bare W(110), reaction HfCp(NMe2)3 → C11H22HfN3* + H* (by C-H scission; HfCp(NMe2)3 = (cyclopentadienyl)tris(dimethylamido)hafnium) at a full inhibitor layer of aniline (bound by aniline → C6H6N* + ½ H2; 2.7 per nm²), 1.48 nm² cell by r²SCAN+rVV10 → Bader charge of the reacting W atom at the transition state 0.12 e, Bader charge of the reacting C atom at the transition state 0.48 e, Bader charge of the reacting H atom at the transition state -0.32 e